DFT results

| Crystal | Case | Method | Remark | ¹⁷O A_iso [MHz] | Uniaxial hyperfine constant b of the oxygen-17 nucleus (A∥ = a + 2b) [MHz] | Oxygen-17 quadrupole coupling constant (QCC) [MHz] | net unpaired spin inside the atomic Voronoi polyhedron [electrons] |
|---|---|---|---|---|---|---|---|
| ferroelectric orthorhombic hafnia | Si at the Hf position, charge -1, spin 1/2, about C1 symmetry, nucleus: O with 3 Hf at 2.08 to 2.14 Å, 2.6 Å from the atom with the most spin | DD-PBE0 on HSE06 geometries | the electron may be partly the host's own | -49.0 | -5.10 | -1.22 | 0.051 |